r2SCAN run on orthorhombic V₂Ni₃Pd₃ (space group Pmmn), 2 + 2 superlattice finished: mean distance from Pd to its 12 nearest neighbours = 2.681 Å
r2SCAN run on TaPd5 (space group C2/m) finished: mean distance from Pd to its 12 nearest neighbours = 2.780 Å